DFT results

Compound & Space group & Functional & Lowest Γ-point phonon frequency excluding acoustic modes (imaginary reported as negative) [cm-1] \\
\hline
In2PAs & Pca21 & GGA-PBEsol & 45.75 \\